Calculated properties

Formula, Space group, Theory, Average bond length from Hg to its 8 closest atoms [Å]
Y2AgHgGa4Al2, C222, r2SCAN meta-GGA, 2.812
Sc6ZnHg2Al3, Cmmm, r2SCAN meta-GGA, 2.979